Computed values

PBEsol gives monolayer GeS in the SnS structure (at +2% strain along the zigzag axis with the other axis held, in a form with no polar shift, on the polar form's lattice) (remark: not checked against measurements) a relative energy E_rel with the polar configuration as reference of 98.61 meV per 4-atom cell.